Calculated properties

When InScGaAlO$_{6}$ (Cm, no. 8) is calculated with LAK (remark: doubtful: it includes the strain energy of another functional's geometry), the E$_{f}$ is -2.9 eV atom⁻¹.
When CuAg$_{3}$Cl$_{4}$ (P-43m, no. 215) is calculated with GGA-PBE, the E$_{f}$ is -0.5 eV atom⁻¹.
When In$_{2}$Al$_{3}$GaN$_{6}$ (P1, no. 1) is calculated with SevenNet-0 (machine-learned potential), the E$_{f}$ is -0.8 eV atom⁻¹.
We ran rev-vdW-DF2 on Hf2ZrSTe5 (Cm) and found that its E$_{f}$ is -1.0 eV atom⁻¹.
When Sr2HfZrS2O4 (I4/m) is calculated with MACE-MPA-0 (machine-learned potential), the E$_{f}$ is -2.8 eV atom⁻¹.
When LuScTa$_{2}$O$_{8}$ (Cm, no. 8) is calculated with r²SCAN, the E$_{f}$ is -3.5 eV atom⁻¹.
When a sheet of InSbTe3 (R3m) (1 layer) is calculated with PBE+D3(BJ), the E$_{f}$ is -0.1 eV atom⁻¹.
When NiSi (Pnma) is measured, the formation enthalpy is -83.9 kJ/mol, or -0.435 eV/atom (298 K). We ran SevenNet-0 (machine-learned potential) on ε-FeSi-type NiSi and found that its E$_{f}$ is -0.5 eV atom⁻¹.
When ordered In$_{0.5}$Al$_{0.5}$Te (P-6m2, no. 187) is calculated with r2SCAN+D3(BJ), the E$_{f}$ is -0.4 eV atom⁻¹.
When a freestanding sheet of ordered Sc$_{2}$Se$_{0.5}$S$_{2.5}$ is calculated with MACE-MPA-0 (machine-learned potential), the E$_{f}$ is -1.7 eV atom⁻¹.
We ran AM05 on PdNiGeSi (P2$_{1}$/m, no. 11) (remark: doubtful: it includes the strain energy of another functional's geometry) and found that its E$_{f}$ is -0.5 eV atom⁻¹.
In the lab, Ni2Ge (Pnma) shows a formation enthalpy of -26.3 kcal/mol (298 K). When Co2Si-type Ni$_{2}$Ge is calculated with GGA-PBE, the E$_{f}$ is -0.3 eV atom⁻¹.
When Ba$_{4}$Zr$_{2}$HfPbO$_{12}$ (I4/mmm, no. 139) is calculated with GGA-PBE, the E$_{f}$ is -2.9 eV atom⁻¹.
When ScHf$_{5}$ (P-62m, no. 189) is calculated with SevenNet-l3i5 (machine-learned potential), the E$_{f}$ is 0.0 eV atom⁻¹.
When Mg2CdCu3O6 (Cm) is calculated with MACE-MPA-0 (machine-learned potential), the E$_{f}$ is -1.3 eV atom⁻¹.
We ran rVV10 on a freestanding sheet of GeBi$_{2}$Te$_{4}$ (R3m, no. 160) (layer number N = 1) and found that its E$_{f}$ is -0.1 eV atom⁻¹.
We ran GGA-PBEsol on Cr$_{4}$Mo$_{3}$WN$_{8}$ (P-3m1, no. 164) (remark: doubtful) and found that its E$_{f}$ is -0.6 eV atom⁻¹.
We ran GGA-PBE on W$_{4}$CrMoN$_{6}$ (P1, no. 1) and found that its E$_{f}$ is -0.2 eV atom⁻¹.
We ran GGA-PBEsol on PdNiBi$_{2}$ (P-3m1, no. 164) and found that its E$_{f}$ is -0.2 eV atom⁻¹.
We ran r²SCAN on Mg$_{4}$S$_{2}$TeSe (Pm, no. 6) (remark: doubtful: it includes the strain energy of another functional's geometry) and found that its E$_{f}$ is -1.4 eV atom⁻¹.
In experiments on SiO2 (P42/mnm), the formation enthalpy is -874.4 kJ/mol (stishovite, 298 K). When stishovite (SiO$_{2}$) (P4$_{2}$/mnm, no. 136) is calculated with DFT-LDA (remark: doubtful: it includes the strain energy of another functional's geometry), the E$_{f}$ is -3.1 eV atom⁻¹.
Measurements on Na2SeO4 (Fddd) find a formation enthalpy of -1093.4 kJ/mol. We ran GGA-PBE on Na2SeO4 (Fddd) and found that its E$_{f}$ is -1.2 eV atom⁻¹.
When NbP (I4$_{1}$md, no. 109) is calculated with GGA-PBEsol, the E$_{f}$ is -1.1 eV atom⁻¹.
We ran PET-MAD-S 1.6 (machine-learned potential) on In2Al4Ga2As5N3 (Pm) and found that its E$_{f}$ is -0.4 eV atom⁻¹.
When CoPtSi$_{2}$ (Pmc2$_{1}$, no. 26) is calculated with GGA-PBEsol (remark: doubtful: it includes the strain energy of another functional's geometry), the E$_{f}$ is -0.7 eV atom⁻¹.
When a freestanding sheet of ordered FeSe$_{0.25}$S$_{0.75}$ is calculated with GGA-PBE, the E$_{f}$ is -0.5 eV atom⁻¹.
When ordered W$_{0.5}$Mo$_{0.5}$S$_{2}$ (Pmma, no. 51) is calculated with PET-OMAD-S+D3(BJ) (machine-learned potential), the E$_{f}$ is -1.1 eV atom⁻¹.
We ran GGA-PBEsol on Ga$_{4}$Ta$_{3}$NbO$_{16}$ (I-42m, no. 121) and found that its E$_{f}$ is -2.4 eV atom⁻¹.
When MgHgSeTe (R3m, no. 160) is calculated with WC (remark: doubtful: it includes the strain energy of another functional's geometry), the E$_{f}$ is -0.6 eV atom⁻¹.
We ran GGA-PBE on ZnSnO$_{3}$ (C2/m, no. 12) and found that its E$_{f}$ is -1.5 eV atom⁻¹.
When HfPtSi (F-43m, no. 216) is calculated with PW91 (remark: doubtful: it includes the strain energy of another functional's geometry), the E$_{f}$ is -1.0 eV atom⁻¹.
When NiCu4Al5 (Cm) is calculated with GGA-PBE, the E$_{f}$ is -0.3 eV atom⁻¹.